First-principles data

Cu(111) under 1.5% of biaxial tension by r2SCAN+rVV10 -> first moment of the d-projected DOS of top-layer Cu, relative to the Fermi level -2.57 eV